rhombohedral Au1 Li1 (R-3m) by DFT-PBEsol -> mass density 11.03 g cm⁻³, average distance from each atom to its closest neighbor 2.707 Å, length of lattice vector a 2.880 Å, c lattice constant 12.82 Å, shortest Au–X distance (X any atom) 2.707 Å